SCAN predicts that AgAuAl [Amm2, #38] (remark: doubtful: it includes the strain energy of another functional's geometry) has an E_form of -0.33 eV per atom.
PBEsol gives WFeB₂ [Pnma, #62] an E_form of -0.37 eV per atom.